{"compound": "Li2CuGe", "space_group": "F-43m", "system": "(110) surface, 6.4 Å film", "method": "PBE", "mean nearest-neighbor separation [Å]": 2.480, "extent of the slab's atomic coordinates along the surface normal [Å]": 5.009, "minimum distance between any two atoms [Å]": 2.403}
{"compound": "O4 Sn1 W1(100) surface", "space_group": "Cmmm", "system": "10.2 Å film", "method": "PBEsol", "mean nearest-neighbor separation [Å]": 1.944, "extent of the slab's atomic coordinates along the surface normal [Å]": 9.707, "minimum distance between any two atoms [Å]": 1.752}
{"compound": "CuPt-ordered InP0.5As0.5(11-20) surface", "system": "4.3 Å film", "method": "PBE", "mean nearest-neighbor separation [Å]": 2.546, "extent of the slab's atomic coordinates along the surface normal [Å]": 2.832, "minimum distance between any two atoms [Å]": 2.511}
{"compound": "C4 Si3 Ti1(11-20) surface", "space_group": "P3m1", "system": "7.8 Å film", "method": "PBEsol", "mean nearest-neighbor separation [Å]": 1.852, "extent of the slab's atomic coordinates along the surface normal [Å]": 6.694, "minimum distance between any two atoms [Å]": 1.778}
{"compound": "Al2 C1 N1 Ti4(10-10) surface", "space_group": "P-3m1", "system": "7.8 Å film", "method": "PBEsol", "mean nearest-neighbor separation [Å]": 2.210, "extent of the slab's atomic coordinates along the surface normal [Å]": 6.892, "minimum distance between any two atoms [Å]": 2.012}
{"compound": "As1 Nb1 Si1(100) surface", "space_group": "P4/nmm", "system": "10.4 Å film", "method": "PBEsol", "mean nearest-neighbor separation [Å]": 2.564, "extent of the slab's atomic coordinates along the surface normal [Å]": 8.692, "minimum distance between any two atoms [Å]": 2.431}
{"compound": "Al1 Ga2 N3(11-20) surface", "space_group": "P3m1", "system": "9.5 Å film", "method": "PBEsol", "mean nearest-neighbor separation [Å]": 1.877, "extent of the slab's atomic coordinates along the surface normal [Å]": 8.040, "minimum distance between any two atoms [Å]": 1.796}
{"compound": "cobalt metal", "system": "(111) film, about 14 Å thick, with Pt for the outermost Co", "method": "PBE", "mean nearest-neighbor separation [Å]": 2.472, "thickness between the outermost atoms [Å]": 12.62, "distance from a substituted site to the nearest host atom in the film [Å]": 2.687}
{"compound": "Ge3SSeTe", "space_group": "P3m1", "system": "sheet, 1 layer", "method": "rev-vdW-DF2", "mean nearest-neighbor separation [Å]": 2.611, "thickness between the outermost atoms [Å]": 9.270, "lattice parameter a [Å]": 3.829}
{"compound": "ordered Sn0.5Si0.5O2(010) surface", "space_group": "Cmmm", "system": "6.4 Å film", "method": "LDA", "mean nearest-neighbor separation [Å]": 1.831, "extent of the slab's atomic coordinates along the surface normal [Å]": 5.745, "minimum distance between any two atoms [Å]": 1.718}
{"compound": "Bi1 F2 N2 Sb1", "space_group": "C2/c", "system": "sheet, 1 layer", "method": "PBE+D3(BJ)", "mean nearest-neighbor separation [Å]": 2.090, "thickness between the outermost atoms [Å]": 4.748, "lattice parameter a [Å]": 5.543, "b-axis lattice constant [Å]": 5.576}
{"compound": "white tin (elemental tin)", "system": "(100) slab, 8.7 Å film", "method": "LDA", "mean nearest-neighbor separation [Å]": 2.977, "extent of the slab's atomic coordinates along the surface normal [Å]": 5.807, "minimum distance between any two atoms [Å]": 2.962}
{"compound": "IrPtSi2", "space_group": "Pmn21", "system": "(100) surface, 7.1 Å film", "method": "PBEsol", "mean nearest-neighbor separation [Å]": 2.348, "extent of the slab's atomic coordinates along the surface normal [Å]": 5.242, "minimum distance between any two atoms [Å]": 2.307}
{"compound": "rhombohedral elemental bismuth(11-20) surface", "space_group": "R-3m", "system": "6.9 Å film", "method": "PBE", "mean nearest-neighbor separation [Å]": 2.953, "extent of the slab's atomic coordinates along the surface normal [Å]": 4.300, "minimum distance between any two atoms [Å]": 2.857}
{"compound": "CoFe2", "space_group": "Cmmm", "system": "(010) surface, 11.8 Å film", "method": "LDA", "mean nearest-neighbor separation [Å]": 2.372, "extent of the slab's atomic coordinates along the surface normal [Å]": 9.801, "minimum distance between any two atoms [Å]": 2.326}
{"compound": "NiSi", "system": "(001) film, about 8 Å thick, with Al for the outermost Si", "method": "PBE", "mean nearest-neighbor separation [Å]": 2.286, "thickness between the outermost atoms [Å]": 7.267, "distance from a substituted site to the nearest host atom in the film [Å]": 2.341}
{"compound": "Ca1 Mg2 Sb2", "system": "(0001) film, about 8 Å thick, with Zn for the outermost Mg", "method": "PBEsol", "mean nearest-neighbor separation [Å]": 2.811, "distance from a substituted site to the nearest host atom in the film [Å]": 2.681}
{"compound": "AgCuS", "space_group": "Cmcm", "system": "(010) surface, 13.4 Å film", "method": "r²SCAN", "mean nearest-neighbor separation [Å]": 2.280, "extent of the slab's atomic coordinates along the surface normal [Å]": 12.79, "minimum distance between any two atoms [Å]": 2.113}
{"compound": "titanium monosilicide(100) surface", "space_group": "Cmmm", "system": "9.0 Å film", "method": "PBEsol", "mean nearest-neighbor separation [Å]": 2.620, "extent of the slab's atomic coordinates along the surface normal [Å]": 7.323, "minimum distance between any two atoms [Å]": 2.592}
{"compound": "Mo1 Se1 Te1", "space_group": "Pmma", "system": "sheet, 2 layers", "method": "PBE+D3(BJ)", "mean nearest-neighbor separation [Å]": 2.591, "thickness between the outermost atoms [Å]": 10.36, "mean interlayer distance [Å]": 6.679}
{"compound": "Ge2 Pb1 Si1(100) surface", "space_group": "Pmn21", "system": "6.3 Å film", "method": "PBE", "mean nearest-neighbor separation [Å]": 2.506, "extent of the slab's atomic coordinates along the surface normal [Å]": 5.194, "minimum distance between any two atoms [Å]": 2.403}
{"compound": "ordered Hf0.5Zr0.5O2(100) surface", "space_group": "Pmmn", "system": "3.6 Å film", "method": "PBE", "mean nearest-neighbor separation [Å]": 1.994, "extent of the slab's atomic coordinates along the surface normal [Å]": 1.920, "minimum distance between any two atoms [Å]": 1.990}
{"compound": "Hf2 N3 Nb1(001) surface", "space_group": "Immm", "system": "14.2 Å film", "method": "PBEsol", "mean nearest-neighbor separation [Å]": 2.185, "extent of the slab's atomic coordinates along the surface normal [Å]": 12.57, "minimum distance between any two atoms [Å]": 2.129}
{"compound": "B2 Fe3 Ni1(110) surface", "space_group": "Fmm2", "system": "3.6 Å film", "method": "PBEsol", "mean nearest-neighbor separation [Å]": 1.970, "extent of the slab's atomic coordinates along the surface normal [Å]": 2.452, "minimum distance between any two atoms [Å]": 1.828}